{"compound": "tantalum nickel iridium silicide (TaNi₅IrSi)", "space_group": "P4/mmm", "method": "DFT (r2SCAN)", "magnetic moment [μB/atom]": 0.00}
{"compound": "Li2Cu2TeO6", "space_group": "C2/m", "method": "DFT (r2SCAN)", "magnetic moment [μB/atom]": 0.00}
{"compound": "lithium zinc oxide (Li₂ZnO₂)", "space_group": "I4̄", "method": "hybrid DFT (HSE06)", "magnetic moment [μB/atom]": 0.00}
{"compound": "thallium copper manganese oxide (TlCuMnO₂)", "space_group": "Ima2", "method": "DFT (r2SCAN)", "magnetic moment [μB/atom]": 0.00}
{"compound": "potassium gold antimonide (K₃Au₃Sb₂)", "space_group": "R3̄m", "method": "DFT (r2SCAN)", "magnetic moment [μB/atom]": 0.00}
{"compound": "Cs-Pd-Pb compound Cs₂PdPb₅", "space_group": "I4/mcm", "method": "r2SCAN+rVV10", "magnetic moment [μB/atom]": 0.00}
{"compound": "aluminium orthoborate", "space_group": "C2/m", "method": "DFT (r2SCAN)", "magnetic moment [μB/atom]": 0.00}
{"compound": "Li₂B₂S₅", "space_group": "Cmcm", "method": "DFT (PBEsol)", "magnetic moment [μB/atom]": 0.00}
{"compound": "rhodium germanide (Rh₂Ge)", "space_group": "I4/mmm", "method": "DFT (r2SCAN)", "magnetic moment [μB/atom]": 0.00}
{"compound": "strontium magnesium phosphide (Sr₂MgP₂)", "space_group": "P2₁/c", "method": "r2SCAN+rVV10", "magnetic moment [μB/atom]": 0.00}
{"compound": "GaAgP₂Se₆", "space_group": "P3̄1c", "method": "DFT (r2SCAN)", "magnetic moment [μB/atom]": 0.00}
{"compound": "MnCrGeO6", "space_group": "Pmn21", "method": "r2SCAN+U", "remark": "the magnetic order is undecided", "magnetic moment [μB/atom]": 0.56}